Compound	Case	Method	Remark	Log10 of the uptake rate on Cu(111) over that on SiO2 (150 °C)	Log10 of the uptake rate on Cu(111) over that on SiO2 (250 °C)	Log10 of the uptake rate on Cu(111) over that on SiO2 (350 °C)
clean Cu(111) surface versus an a-SiO2 surface with 4.1 OH groups per nm²	initial uptake of tetrakis(dimethylamido)zirconium after the inhibitor bis(dimethylamino)dimethylsilane (100 Pa; a full layer wherever it stays), precursor at 10 Pa	transition-state theory on optB88-vdW//r2SCAN+rVV10 (no better than guessing on published processes)	r2SCAN+rVV10 missed its lab check on sticking probabilities; first steps on ideal surfaces, not a film's selectivity; one patch of a glass that a learned potential made; the slab has a lower form; this approach missed its lab check on selectivity; uptake on Cu(111) may be too high; uptake on SiO2 may be too high	5.3	5.9	5.6